First-principles data

## lone Pb adatom on the bare (010) face of NiSi (space group No. 62 in the Pnma setting, b shortest)
rev-vdW-DF2 results
remark: the same calculation in r2SCAN+rVV10 missed its lab check on barriers; probably depends on the cell's size; the thin slab distorts; the surface is metastable, as it has a lower form
hopping diffusion barrier in the second easiest direction: 0.580 eV